First-principles data

Compound, Symmetry, System, Method, Remark, Substitutional energy [eV]
antimony sulfide, -, "titanium-on-antimony substitution (3-fold site) in a sheet, 1 in 12", MACE-MPA-0 (machine-learned potential), -, -2.2
trigonal NbSe2Te2W, #156, "indium-on-tungsten substitution, 1 in 4", MACE-MPA-0 (machine-learned potential), doubtful: it includes the strain energy of another functional's geometry, 1.8
hexagonal dinickel germanide, #194, "aluminum-on-germanium substitution, 1 in 12", SevenNet-0 (machine-learned potential), -, -0.8
hexagonal ZrTaB4 (zirconium tantalum boride), #191, "molybdenum-on-zirconium substitution, 1 in 4", MACE-MPA-0 (machine-learned potential), -, 2.6
Cu2HgSiSe4, I-4, "In substituting for Si, 1 in 4", r2SCAN, doubtful: it includes the strain energy of another functional's geometry, -0.3
monoclinic ordered Ga0.8Al0.2Sb, #8, "germanium-on-antimony substitution (site 3 of 5), 1 in 15", PBE, doubtful: it includes the strain energy of another functional's geometry, 0.5
cubic cesium zirconium iodide, #225, "antimony-on-zirconium substitution, 1 in 4", PET-OMat-S (machine-learned potential), -, 3.4
Cd4Se3Te, P3m1, "I substituting for Se (site 1 of 3), under +2.4% of biaxial strain in the (0001) plane, 1 in 12", PET-OMat-S (machine-learned potential), -, 0.3
rhombohedral MgSnSb2 (magnesium tin antimonide), #160, "boron-on-tin substitution, 1 in 7", WC, doubtful: it includes the strain energy of another functional's geometry, 1.9
Nb2AlN3, C2/m, "S substituting for N (next to 3 Al and 3 Nb), 1 in 18", PBEsol, doubtful, 2.6
monoclinic Ge3Si3VW2, #8, "arsenic-on-silicon substitution (next to 2 Ge, 3 Si, 2 V and 3 W), 1 in 9", rVV10, doubtful: it includes the strain energy of another functional's geometry, 0.7
tetragonal cobalt distannide, #140, "aluminum-on-tin substitution, 1 in 16", PBEsol, -, -0.3